| Crystal | Space group | Functional | Y₂C₃N₆–Bi₂C₃N₆ mixing energy (R3̄c endmembers as reference) [meV per atom] |
|---|---|---|---|
| rhombohedral BiYC₃N₆ | #161 | r2SCAN meta-GGA | -3.470 |